Computed values

crystal  case  theory  harmonic wavenumber of the guest with the sheet held still (7th highest mode) [cm-1]  harmonic wavenumber of the guest with the sheet held still (8th highest mode) [cm-1]
one H2O molecule on free-standing nanoporous graphene (one C6 ring removed, 6 pore-edge C atoms replaced by O)  translocation transition state  r2SCAN+rVV10  216  198